Computed values

Crystal  Theory  Remark  ΔHf of the neutral defect from O2 gas and α-S [eV]
O substituting for S in an isolated 2H-MoS2 monolayer biaxially stretched by 4%  r²SCAN+rVV10  not checked against measurements  -0.82